{"compound": "the gas-phase reaction MnCl3 → MnCl2 + Cl", "method": "PBE0-D3(BJ)", "Mn-L bond length in the reactant (L = leaving ligand, bound through Cl) [Å]": 2.136, "Wiberg-Mayer bond order to the leaving group (total)": 0.73, "k_rel (relaxed force constant) of the bond undergoing dissociation [N/m]": 240, "sum of Bader atomic charges over the leaving ligand in the reactant [e]": -0.54, "electronic bond dissociation energy without fragment relaxation [kJ/mol]": 254}